Compound; System; Theory; Remark; Result
amorphous phase of In-Ga-Zn-O with 1:1:2 cation stoichiometry; "H on metal at an O vacancy holding one H (charge -1; with two electrons trapped on metals)"; DFT-r2SCAN; "such values missed their lab check, which had only other elements; a learned potential made the glass; most sites may ionize in a larger cell; some sites include a lasting rearrangement of the glass; most sites are probably less stable than at charge +1"; "²H C_Q magnitude (mean of 29 sites) 0.062 MHz; unsigned quadrupolar coupling C_Q of the ²H nucleus, lowest value among 29 sites 0.031 MHz; ²H C_Q magnitude (max. of 29 sites) 0.098 MHz; standard deviation (1σ) of the magnitude of the ²H quadrupolar coupling constant C_Q over 29 sites 0.018 MHz; magnitude of the ²H quadrupole coupling constant C_Q (e²qQ/h), mean of 8 sites bonded to 1 Ga and 1 Zn 0.076 MHz; magnitude of the ²H quadrupole coupling constant C_Q (e²qQ/h), mean of 5 sites bonded to 1 In and 1 Zn 0.063 MHz"
amorphous phase of In-Ga-Zn-O with 2:1:3 cation stoichiometry; H on metal at interstitial H (charge -1); HSE06 on r²SCAN geometries; "such values missed their lab check, which had only other elements; a learned potential made the glass; some sites aren't minima in HSE06; some sites include a lasting rearrangement of the glass; most sites probably have a lower form"; "²H C_Q magnitude (mean of 28 sites) 0.064 MHz; unsigned quadrupolar coupling C_Q of the ²H nucleus, lowest value among 28 sites 0.027 MHz; ²H C_Q magnitude (max. of 28 sites) 0.095 MHz; standard deviation (1σ) of the magnitude of the ²H quadrupolar coupling constant C_Q over 28 sites 0.018 MHz; magnitude of the ²H quadrupole coupling constant C_Q (e²qQ/h), mean of 3 sites bonded to 1 Ga and 1 Zn 0.071 MHz; mean ²H abs(C_Q), 4 sites bonded to 1 In 0.051 MHz"
amorphous In-Ga oxide (In:Ga = 1:1); H on metal at an O vacancy holding one H (charge +1); LAK on r²SCAN geometries; "such values missed their lab check, which had only other elements; a learned potential made the glass; some sites aren't minima in HSE06; some sites include a lasting rearrangement of the glass"; "²H C_Q magnitude (mean of 24 sites) 0.068 MHz; unsigned quadrupolar coupling C_Q of the ²H nucleus, lowest value among 24 sites 0.040 MHz; ²H C_Q magnitude (max. of 24 sites) 0.101 MHz; standard deviation (1σ) of the magnitude of the ²H quadrupolar coupling constant C_Q over 24 sites 0.017 MHz; mean ²H abs(C_Q), 3 sites bonded to 2 Ga 0.067 MHz; mean ²H abs(C_Q), 5 sites bonded to 2 In 0.058 MHz"
InGaZnO4 quenched into the amorphous state at 3 K ps⁻¹; H on metal at an O vacancy holding two H (charge 0); HSE06 on r²SCAN geometries; "such values missed their lab check, which had only other elements; a learned potential made the glass; some sites include a lasting rearrangement of the glass"; "²H C_Q magnitude (mean of 16 sites) 0.063 MHz; unsigned quadrupolar coupling C_Q of the ²H nucleus, lowest value among 16 sites 0.042 MHz; ²H C_Q magnitude (max. of 16 sites) 0.086 MHz; standard deviation (1σ) of the magnitude of the ²H quadrupolar coupling constant C_Q over 16 sites 0.012 MHz; mean ²H abs(C_Q), 3 sites bonded to 1 In 0.056 MHz; magnitude of the ²H quadrupole coupling constant C_Q (e²qQ/h), mean of 3 sites bonded to 1 In and 1 Zn 0.062 MHz"
amorphous ternary oxide containing gallium and zinc in a mole ratio of 1 to 1; hydroxyl's H at interstitial H (charge +1); LAK on r²SCAN geometries; "such values missed their lab check, which had only other elements; a learned potential made the glass; some sites include a lasting rearrangement of the glass"; "²H C_Q magnitude (mean of 32 sites) 0.230 MHz; unsigned quadrupolar coupling C_Q of the ²H nucleus, lowest value among 32 sites 0.116 MHz; ²H C_Q magnitude (max. of 32 sites) 0.306 MHz; standard deviation (1σ) of the magnitude of the ²H quadrupolar coupling constant C_Q over 32 sites 0.050 MHz; mean absolute value of C_Q(H-2) over the 6 sites where its O neighbour is bonded to 2 Ga 0.198 MHz; average absolute value of C_Q(²H) across the 12 O–H sites whose O has 1 Ga and 1 Zn bonded neighbors 0.245 MHz"